* clean In₂O₃(111) (bixbyite, space group Ia-3), surface In atom (bonded to 4 O, and to F of the adsorbate; 1.0 Å below the adsorbate-free surface's top heavy atom) beside reacted F2 (split into 2 × F (on In)), θ = 0.56 nm⁻²: r²SCAN ΔSCF on r²SCAN+rVV10 geometries (remark: its lab check passed, but had no case like this; its calibration, in a metal, may not carry over; other products may be lower) In 3d5/2 BE (vs. E_vac of the adsorbate-free surface, one-point calibration to experiment) 450.23 eV